Calculated properties

Crystal  Case  Method  Remark  Energy of the transition state less that on the clean surface, both relative to the gas [eV]
reaction Ru(Me-amd)2(CO)2* → Ru(CH3NC(CH3)NCH2)(Me-amd)(CO)2* + H* on Al-terminated RuAl(100) precovered with 1.9 Me-amd per nm²  1.61 nm² cell, Me-amd: N,N'-dimethylacetamidinate  rev-vdW-DF2  this method missed its lab check on clean surfaces' barriers; it binds differently on the clean surface  -0.01
HCOOH* → HCOO* + H* on Ru(10-15) with 1.2 2,3-dimethylbutadiene molecules per nm² preadsorbed  1.69 nm² cell, dmbd: 2,3-dimethylbutadiene  r²SCAN+rVV10//rev-vdW-DF2  the same calculation in rev-vdW-DF2 missed its lab check on clean surfaces' barriers; the clean surface's cell may differ in width  -0.05
the reaction Mo(CH2CHCH2)Cp(CO)2* → MoCp(CO)2* + CH2CHCH2* on Mo(110) precovered with 9.1 CO per nm²  1.75 nm² cell  rev-vdW-DF2  this method missed its lab check on clean surfaces' barriers; the barrier may be far too high, as the path may not begin at the reactant's lowest pose; the clean surface's value is doubtful  3.18
the reaction MoH2Cp2* → MoH2(Cp)* + (Cp)* on Si-terminated tetragonal MoSi2(112) precovered with 4.8 CH3 per nm²  1.65 nm² cell  rev-vdW-DF2  this method missed its lab check on clean surfaces' barriers; the surface itself rearranges; the layer rearranges into a higher form than its reference, and a lower one may exist; DFT didn't follow the whole path; it binds differently on the clean surface; the clean surface's value is doubtful  2.47